[DFT-r2SCAN] Mo3Si (Pm-3n), S trapped at a vacancy of Si, S next to 12 Mo: lowest of the three local vibrational mode energies of S (host atoms fixed) = 22 meV, S vibrational energy ħω (middle of three modes, frozen host lattice) = 22 meV, highest vibrational mode energy ħω of S (host atoms fixed) = 22 meV
[DFT-r2SCAN] tantalum silicide (TaSi2) (P6_222), migration of the S interstitial, in its equilibrium configuration S kicks out a host Si and occupies its site, at the rate-limiting transition state for 3D diffusion, S coordinated by 4 Si and 2 Ta, host Si displaced off-lattice: lowest of the three local vibrational mode energies of S (host atoms fixed) = 34 meV, S vibrational energy ħω (middle of three modes, frozen host lattice) = 44 meV, highest vibrational mode energy ħω of S (host atoms fixed) = 54 meV
[DFT-r2SCAN] Pt (Fm-3m), S–vacancy complex, S at a site neighboring 8 Pt (remark: run without spin, though r2SCAN would give the crystal moments): lowest of the three local vibrational mode energies of S (host atoms fixed) = 27 meV, S vibrational energy ħω (middle of three modes, frozen host lattice) = 27 meV, highest vibrational mode energy ħω of S (host atoms fixed) = 35 meV